First-principles data

corundum (Al2O3), Se_O, M_tot = 0 μ_B at q = +6, M_tot = 1 μ_B at q = +5 by HSE06 (remark: it has rearranged away from the named sites; an unsure charge correction; such values missed their lab check) → relaxation energy (charge +6, from the geometry of charge +5) 1.26 eV, Huang Rhys factor (charge +6, from the geometry of charge +5) 24, effective phonon energy (charge +6, along the +6/+5 configuration coordinate) 42 meV, relaxation energy (charge +5, from the geometry of charge +6) 2.50 eV, Huang Rhys factor (charge +5, from the geometry of charge +6) 57, effective phonon energy (charge +5, along the +6/+5 configuration coordinate) 39 meV
CCHCHCC(C)O on Ir(111) by rev-vdW-DF2 (remark: this method missed its lab check) → formation energy (against CH4(g), H2O(g) and H2(g)) 7.01 eV
polar orthorhombic (Pca21) ZrO2 with Gd on 3.12% of the cation sites, Ga on 3.12% of the cation sites and compensating vacancies on 1.56% of the O sites, stress-free, one quasi-random Zr30GdGaO63 cell, single domain, axis 1 the long one and 3 along the polarization as counted from fluorite by PBEsol (remark: not checked against measurements) → piezoelectric constant d33 -2.0 pm/V, piezoelectric constant d31 -0.7 pm/V, piezoelectric constant d32 -3.3 pm/V, piezoelectric constant d15 -1.5 pm/V, piezoelectric constant d24 13.0 pm/V, piezoelectric constant d33,f of a clamped film (along c) -3.39 pm/V
RhSi [Pnma] by optB88-vdW//rev-vdW-DF2 → formation energy -0.71 eV per atom; vs observed: RhSi (P213): formation enthalpy -122.17 kJ/mol
SnO2 (P42/mnm) with Sb on 3.12% of the Sn sites (8.6×10²⁰ cm⁻³), periodic array of neutral dopants, at the undoped r2SCAN lattice, no spin-orbit coupling by LAK on r2SCAN geometries (remark: not checked against measurements) → number of free electrons per dopant 1
hydroxylated wurtzite ZnO(0001) (5.6 bridging OH/nm²) following adsorption of 3.7 HCl/nm², reaction HCl(g) → HCl(surface, split or whole), periodic surface cell, 1.08 nm² in area by HSE06//r2SCAN+rVV10 (remark: not checked against measurements; a rebuilt layer, which a real surface needn't reach; the polar slab has an unscreened field) → mean reaction energy (from zero up to this coverage) -1.97 eV, mean reaction energy (from 1.9 per nm² up to this coverage) -1.73 eV
bare Rh(111), HfCl4 adsorbed, 0.99 nm² cell by r2SCAN+rVV10 (remark: r2SCAN+rVV10's magnetism here may be an artefact) → shortest distance from the molecule's Hf to the surface's Rh 2.47 Å, shortest distance from the molecule's Cl to the surface's Rh 2.41 Å, elongation of the molecule's most stretched Hf-Cl bond on adsorption 9 %, net Bader charge of the adsorbed molecule -0.14 e
rearranged form of amorphous SiO2 with F, one impact of a neutral 25 eV Ar atom, incident along the normal, aimed at a point 0.1 Å from the middle of the widest gap between the top atoms, on a line that passes 1.84 Å from F 0.5 Å below the top and 1.56 Å from O 1.2 Å below the top, slab at 0 K, depths below the host's highest atom, negative above it by r2SCAN molecular dynamics (remark: one trajectory, not a mean; a learned potential made the glass) → distance from the projectile to its nearest atom (at 482.4 fs) 3.51 Å
gaseous ZnCl(NMe2), name: chloro(dimethylamido)zinc by binary-encounter-Bethe (BEB) theory on Hartree-Fock orbitals with an ωB97M-V threshold (remark: not checked against measurements) → electron-impact ionization rate coefficient (Maxwellian electrons, kT = 2 eV) 4.5e-16 m³/s, electron-impact ionization rate coefficient (Maxwellian electrons, kT = 3 eV) 3.1e-15 m³/s, electron-impact ionization rate coefficient (Maxwellian electrons, kT = 5 eV) 1.8e-14 m³/s, electron-impact ionization rate coefficient (Maxwellian electrons, kT = 10 eV) 9.2e-14 m³/s
F/NH-terminated β-Si3N4(0001) (6.0 F/nm², 6.0 NH/nm²), reaction Si* + F* + Ga(NMe2)3(g) → Si(NMe2)* + GaF(NMe2)2(g) at a top Si atom (originally bonded to 3 N and 1 F), periodic surface cell, 1.50 nm² in area by HSE06-D3(BJ)//r2SCAN+rVV10 (remark: not checked against measurements) → reaction energy of the ligand's uptake 0.17 eV
pristine TiN (100) facet, Ta atom (bonded to 5 Cl, and to N of the surface) of intact adsorbed TaCl5, adsorption density 0.86 nm⁻² by r2SCAN ΔSCF on r2SCAN+rVV10 geometries (remark: not checked against measurements; less sure for a transition metal in a compound) → core-level Ta 4f7/2 binding-energy shift (relative to Ta bonded to 5 Cl in gaseous TaCl5, after adding the adsorbate-free surface's work function) -6.89 eV, initial-state part of the Ta 4f7/2 shift (relative to Ta bonded to 5 Cl in gaseous TaCl5, after adding the adsorbate-free surface's work function) -3.34 eV, final-state (screening) part of the Ta 4f7/2 shift (relative to Ta bonded to 5 Cl in gaseous TaCl5, after adding the adsorbate-free surface's work function) -3.55 eV
fragmentation of adsorbed CH3CH into CH3 and CH adspecies on Si-terminated Mo3Si(110) by harmonic transition-state theory on rev-vdW-DF2 (remark: this method missed its lab check on barriers) → log10 of the forward rate constant in s⁻¹ (200 °C) -0.7, log10 of the forward rate constant in s⁻¹ (300 °C) 1.7, log10 of the forward rate constant in s⁻¹ (400 °C) 3.3, log10 of the backward rate constant in s⁻¹ (300 °C, per site at unit coverages) -0.2
the gas-phase dissociative ionization e⁻ + MoCl4(NH2) → MoCl3(NH2)⁺ + Cl + 2 e⁻ by PBE0-D3(BJ)//ωB97X-D3(BJ) (remark: not checked against measurements) → thermochemical threshold energy at 0 K 10.47 eV
Cl elimination from cyclo[CH(SiCl3)CHCHCHCH]* to give cyclo[CH(SiCl2)CHCHCHCH]* + Cl* on the Si-terminated (011) face of PtSi (b < a < c) by rev-vdW-DF2 (remark: not checked against measurements) → reaction energy (each species adsorbed separately) -1.00 eV
reaction of the OH⁻ ion with GeH(SiH3)F-H (a cluster model of SiGe) in water that breaks the Ge-H bond, associative pathway, 3 additional explicit waters, etchant concentration 1 mol/L by ωB97M-V/SMD//B3LYP-D4 (remark: this method missed its lab check; no saddle was found, so a constrained structure stands in for it) → Gibbs energy of the first transition state relative to the separated reactants (Ge-O forms, 25 °C) 38.2 kJ/mol
free-standing (010) slab of monoclinic (P21/c) HfO2 with 4 cation layers, no adsorbates by r2SCAN+rVV10 (remark: the same calculation in HSE06 missed its lab check; it may have no barrier to the lower form; only metastable; the k-mesh can miss a band edge) → ionisation energy (from the bulk band edge, mean of both faces) 8.14 eV
shorted BaTiO3 FeCAP (P4mm phase, (001) orientation) with SrO-terminated SrRuO3(001) on both sides, 17 cation planes thick, ending in TiO2, cubic perovskite SrRuO3 strained to fit the film, abrupt single-domain model, with Al in place of all the outermost cations at its top interface, polarized toward the top interface, reached by spontaneous reversal from the opposite polarity, planes counted from the interface that the polarization points away from by r2SCAN+rVV10 (remark: not checked against measurements) → out-of-plane polar cation-anion offset in cation plane 7 0.14 Å, out-of-plane polar cation-anion offset in cation plane 8 0.13 Å, out-of-plane polar cation-anion offset in cation plane 9 0.14 Å, out-of-plane polar cation-anion offset in cation plane 10 0.13 Å, out-of-plane polar cation-anion offset in cation plane 11 0.14 Å, out-of-plane polar cation-anion offset in cation plane 12 0.13 Å
interstitial H in amorphous In-Ga oxide (In:Ga = 1:1), 180-atom sample no. 7 by HSE06 (remark: a learned potential made the glass; not checked against measurements; the RPA puts such levels lower in energy) → transition level below conduction band (+1/-1, between each charge's most stable site, counting only the hydride at -1) -1.09 eV, transition level below conduction band (+1/-1, between each charge's most stable site) -0.63 eV
a-Al2O3 with Mo(110) top and bottom electrodes, Mo atom (bonded to 1 O at 2.12 Å, 8 Mo at 2.61 to 3.17 Å and 2 Al at 2.66 to 3.06 Å; in the electrode's outer plane) in a stack by LAK ΔSCF on r2SCAN geometries (remark: atoms' shifts narrowly missed their lab check; one small model of the interface; the stack has a lower, rebuilt form) → core-level Mo 3d5/2 binding energy (from the Fermi level, calibrated to one measured line) 228.09 eV, core-level Mo 3d binding-energy shift (relative to the mean line inside the electrode) -0.03 eV
the reaction Si2Cl6* → 2 SiCl3* on Co/Si-terminated CoSi(100) by RPBE//rev-vdW-DF2 (remark: not checked against measurements) → reaction energy (each species adsorbed separately) -1.46 eV
diffusion of the Ni self-interstitial in bulk MnP-type NiSi by RPBE (remark: not checked against measurements; a path might leave an antisite behind) → migration barrier 1.87 eV
precursor complex for gas-phase conversion of WCl5 and Si(OH)(OSiH3)3 into W(OH)Cl4 and SiCl(OSiH3)3, doublet; second reactant: a molecular model of a lone silanol; surface modeled: silica by r2SCAN-D4//ωB97X-D3(BJ) (remark: not checked against measurements; strong spin-orbit coupling is left out) → enthalpy at 298 K relative to the separated reactants -79.0 kJ/mol
W(CO)4(PH3)⁻ formation from gaseous W(CO)5(PH3) by electron-induced dipolar dissociation with loss of CO⁺ by PBE0-D3(BJ)//ωB97X-D3(BJ) (remark: not checked against measurements) → thermochemical threshold energy at 0 K 14.23 eV
ZnGaInO4 [P2/m], V_Ga-V_O associate, Ga and Zn ordered in rows, charge 0, spin 1/2, on the O site with 2 Ga and 2 Zn at a mean 1.99 Å, about C1 symmetry, nucleus: Ga with 5 O at 1.88 to 2.12 Å, 3.86 Å from the atom with the most spin by DD-PBE0 on HSE06 geometries (remark: the isotropic part lacks core polarization) → isotropic ⁶⁹Ga hyperfine coupling a -10.8 MHz, axial ⁶⁹Ga hyperfine coupling b (A∥ = a + 2b) 1.46 MHz
gaseous Ni(acac)2, name: bis(acetylacetonato)nickel by ωB97X-D3(BJ) (remark: a ground state's spin is unsure) → zero-point energy 6.227 eV
o-ZrO2 (Pca2₁, polar) with 3.12% of O sites vacant and uncompensated, (111) film, biaxial misfit strain -2%, Zr32O62 computational cell, one domain, axis 1 longest, P defined relative to fluorite and pointing along axis 3 by LDA (remark: not checked against measurements) → piezoelectric constant d33,f of a clamped film (along its normal) -3.25 pm/V
isolated system of one neutral cesium atom and one neutral rhenium atom, lowest electronic state found, unrestricted calculation by scalar-relativistic MP2 (remark: unlike r2SCAN's) → net number of unpaired spins (0.7 Å apart) 0.00, net number of unpaired spins (1.2 Å apart) 0.00, net number of unpaired spins (1.8 Å apart) 2
vapor-phase ligand metathesis of Ga(CH3)3 with SiH2Cl2 giving GaH(CH3)2 and SiHCl2CH3 by transition-state theory with Eckart tunneling on r2SCAN-D4//ωB97X-D3(BJ) (remark: not checked against measurements) → log10 of the rate constant in cm³ molecule⁻¹ s⁻¹ (100 °C, high-pressure limit) -25.7, log10 of the rate constant in cm³ molecule⁻¹ s⁻¹ (200 °C, high-pressure limit) -23.4, log10 of the rate constant in cm³ molecule⁻¹ s⁻¹ (300 °C, high-pressure limit) -22.0, log10 of the rate constant in cm³ molecule⁻¹ s⁻¹ (400 °C, high-pressure limit) -20.9
the gas-phase dissociative electron attachment e⁻ + GaHMeCl → GaMeCl + H⁻ by CCSD(T)//ωB97X-D3(BJ) (remark: not checked against measurements) → thermochemical threshold energy at 0 K 2.64 eV
Mo [Im-3m], (533) face, miscut from (211), without reconstruction by PBEsol (remark: not checked against measurements) → work function 4.11 eV; vs observed: Mo (Im-3m): work function 4.5 eV (polycrystal, Kelvin probe)
pristine RuAl (110) facet, surface Ru atom (bonded to 6 Al and 4 Ru, and to P of the adsorbate; 0.1 Å above the adsorbate-free surface's top heavy atom) beside intact adsorbed PCl3, adsorption density 1.00 nm⁻² by PBEsol ΔSCF on r2SCAN+rVV10 geometries (remark: its lab check passed, but had no case like this; at best metastable, as a reacted form is lower) → core-level Ru 3d5/2 binding-energy shift (relative to the substrate's own line) 0.38 eV
Si–Ge bond oxidation in SiF3-GeH3 (SiGe model cluster) by aqueous HO2⁻, 3 extra explicit H2O, [etchant] = 1 M, multistep oxidation pathway by r2SCAN-D4/SMD//B3LYP-D4 (remark: this method missed its lab check; ωB97M-V's barriers for Ge and SiGe are far above those from measured etch rates) → Gibbs energy barrier at 25 °C (largest rise from the reactants or any minimum reached first) 18.6 kJ/mol, log10 of the Eyring rate per bond in s⁻¹ (25 °C, 1 mol/L of etchant) 9.5